Simulation summary

PdNi3GeSi3 (#146), -2% strain applied along the [11-20] axis; DFT (r2SCAN); computed bandgap 0.00 eV
VFeCoAg (Pmmm); PBEsol+DMFT; computed bandgap 0.00 eV
Mg2HfAu2Ga2 (#166); hybrid DFT (HSE06); computed bandgap 0.00 eV
C5H6O2 (#14); B1WC; computed bandgap 4.06 eV